Calculated properties

Calculations on W substituting for Ba in trigonal BaSi2 (space group P-3m1) (1 in 9) with r2SCAN+SOC yield a substitution energy of 4.50 eV.
Calculations on a substitutional magnesium impurity at the indium site (MgIn) in Ag$_4$InBi (space group F$\bar{4}$3m, no. 216) (1/4 substitution) with hybrid DFT (HSE06) (remark: doubtful: it includes the strain energy of another functional's geometry) yield a substitution energy of -0.44 eV.
Calculations on In substituting for Al in LaGaAl (space group P63/mmc) (1 in 8) with DFT (r2SCAN) yield a substitution energy of -0.01 eV.
Calculations on a substitutional magnesium impurity at the copper site (MgCu) in chalcopyrite CuGaTe$_2$ (space group I$\bar{4}$2d, no. 122) (+2% biaxial strain in the (001) plane, 1/8 doping) with DFT (r2SCAN) yield a substitution energy of -0.42 eV.
With DFT (LDA), we obtain for a substitutional cadmium impurity at the gold site (CdAu) in CaAu$_2$In (space group Fm$\bar{3}$m, no. 225) (1/16 substitution) (remark: doubtful: it includes the strain energy of another functional's geometry) a substitution energy of 0.60 eV.
Calculations on N substituting for S in vysotskite (PdS) (space group P42/m) (1 in 16) with SCAN+rVV10 (remark: doubtful: it includes the strain energy of another functional's geometry) yield a substitution energy of 3.42 eV.
With hybrid DFT (HSE06), we obtain for a substitutional mercury impurity at the copper site (HgCu) (site 2 of 3) in Ag$_3$Cu$_3$P$_2$S$_8$ (space group P1, no. 1) (1/6 substitution) a substitution energy of 1.93 eV.
Calculations on a substitutional lutetium impurity at the scandium site (LuSc) (site 1 of 3) in MgSc$_5$ (space group P$\bar{6}$m2, no. 187) (1/20 substitution) with BEEF-vdW (remark: doubtful: it includes the strain energy of another functional's geometry) yield a substitution energy of 0.08 eV.
With PET-MAD-S 1.6 (machine-learned potential), we obtain for a substitutional sulfur impurity at the nitrogen site (SN) (next to 3 Mo and 2 Zr) in ZrMoN$_2$ (space group P$\bar{6}$m2, no. 187) (1/16 substitution) a substitution energy of 0.34 eV.
Calculations on a substitutional arsenic impurity at the selenium site (AsSe) in Ag$_2$HgSiS$_2$Se$_2$ (space group C2, no. 5) (1/8 substitution) with DFT (r2SCAN) yield a substitution energy of 1.26 eV.
With OFR2, we obtain for a substitutional germanium impurity at the aluminum site (GeAl) in NbCo$_3$Al$_2$ (space group P4/mmm, no. 123) (1/8 substitution) (remark: doubtful: it includes the strain energy of another functional's geometry) a substitution energy of 0.62 eV.
Calculations on a substitutional sulfur impurity at the oxygen site (SO) (site 1 of 3) in WPO$_5$ (space group C2/c, no. 15) (1/20 substitution) with r2SCAN+D3(BJ)-ATM yield a substitution energy of 3.05 eV.
With vdW-DF2, we obtain for a substitutional germanium impurity at the indium site (GeIn) (site 1 of 3) in ScIn$_3$GaN$_5$ (space group Imm2, no. 44) (1/15 substitution) (remark: doubtful: it includes the strain energy of another functional's geometry) a substitution energy of -0.11 eV.
Calculations on a substitutional rhenium impurity at the tantalum site (ReTa) (7-fold site) in Ta$_3$B$_4$ (space group Immm, no. 71) (1/15 substitution) with hybrid DFT (HSE06) yield a substitution energy of 1.74 eV.
Calculations on V substituting for Ti (site 1 of 2) in Ba4Ti3O10 (space group Fmm2) (1 in 6) with DFT-PBEsol yield a substitution energy of 2.37 eV.
Calculations on Zr substituting for V (next to 8 V) in V7Co (space group Im-3m) (1 in 28) with DFT (r2SCAN) yield a substitution energy of 1.48 eV.